r2SCAN+rVV10 predicts that Cd2RuCl6 [C2/m] has a formation energy from the elements of -1.16 eV/atom.

r²SCAN predicts that CaIn2O4 [Fd-3m] has a formation energy from the elements of -2.25 eV/atom.